DFT results

| formula | space group | case | theory | CBM effective mass [m0] | observed |
|---|---|---|---|---|---|
| BaAl$_{2}$TiO$_{6}$ | P4/mmm, No. 123 | at the lattice parameters of SrAl$_{2}$TiO$_{6}$ | DFT-r2SCAN | 0.99 | - |
| AsAlO$_{3}$ | R3m, No. 160 | under 3 GPa | PBEsol+D3(BJ) | 0.64 | - |
| cadmium fluoride | P4$_{2}$/mnm, No. 136 | under biaxial strain of -1.2% in the (001) plane | DFT-PBEsol | 0.42 | unstrained CdF2 (Fm-3m): electron mass 0.4 m_e |
| In$_{4}$Ga$_{4}$SSe$_{7}$ | P3m1, No. 156 | under biaxial strain of +1.5% in the (0001) plane | revPBE+D3(BJ) | 0.11 | - |